Simulation summary

Within HSE06, M-fergusonite dysprosium orthotantalate (remark: 4f levels left out) is found to have a theoretical energy gap of 5.7 eV.

CuAlSiSe4 (I-4) (temperature: 300) was studied in Boltzmann equation in PET-MAD, on a structure that the potential relaxed and DFT didn't, where its off-diagonal fraction κ_OD/κ_L at 300 K (phonon Boltzmann transport, MLFF) equals 1.48 %, its fractional four-phonon scattering rate Γ_4/Γ_tot of heat-carrying phonons at 300 K from the Boltzmann transport equation (BTE) using an ML interatomic potential equals 9.5 %, its phonon mean free path at which the normalized cumulative κ_L reaches 0.5 (BTE with an MLFF, T = 300 K) equals 134.2 nm, its κ_L along a at 300 K (MLIP, BTE) equals 5.21 W m⁻¹ K⁻¹, its lattice thermal conductivity along the b axis at 300 K from the Boltzmann transport equation with a machine-learning potential equals 5.21 W m⁻¹ K⁻¹ and its κ_L,c(300 K) from MLIP + phonon BTE equals 6.33 W m⁻¹ K⁻¹.